Calculated properties

crystal & symmetry & system & theory & remark & result \\
\hline
AlN & - & Zr on the Al site paired with Zr on the Al site, charge -1, spin 1/2, about Cs symmetry, nucleus: N with 3 Al at 1.87 to 1.88 Å and 2 Zr at 2.17 to 2.62 Å, 2.62 Å from the atom with the most spin & r²SCAN on HSE06 geometries & in a test radical the isotropic part was over 25% off the all-electron value & a$_{iso}$(¹⁴N) 1.02 MHz; axial part b of the ¹⁴N hyperfine interaction (A∥ = a$_{iso}$ + 2b) 1.53 MHz \\
GaN & - & Ca on the Ga site paired with Si on the Ga site, charge +1, spin 1/2, about C1 symmetry, nucleus: N with 3 Ga at 1.96 to 1.98 Å and 1 Ca at 2.26 Å, with the most spin & HSE06 & - & a$_{iso}$(¹⁴N) 28.3 MHz; axial part b of the ¹⁴N hyperfine interaction (A∥ = a$_{iso}$ + 2b) 36.1 MHz; ¹⁴N nuclear quadrupole coupling constant 4.03 MHz; EFG asymmetry parameter η 0.02; atomic spin population (Voronoi partitioning) 0.768 electrons; net s-electron spin within the atom's projector augmented-wave sphere 0.020 electrons \\
h-BN & P63/mmc & C on B's site next to a vacancy of N, at the measured lattice, charge -1, spin 1/2, about C1 symmetry, nucleus: N with 3 B at 1.42 to 1.63 Å, part of the defect, 2.8 Å from the atom with the most spin & HSE06 & this charge is never the stable one & a$_{iso}$(¹⁴N) 0.25 MHz; axial part b of the ¹⁴N hyperfine interaction (A∥ = a$_{iso}$ + 2b) 0.34 MHz; ¹⁴N nuclear quadrupole coupling constant -2.71 MHz; EFG asymmetry parameter η 0.54; atomic spin population (Voronoi partitioning) 0.004 electrons; PAW-sphere p spin population of the atom 0.002 electrons \\